DFT results

Task: estimate the DFT (PBEsol) result for a (112̄0)-oriented surface of PtLuP [P6̄m2] (film thickness 10.1 Å) (remark: doubtful).
Answer: work function 4.27 eV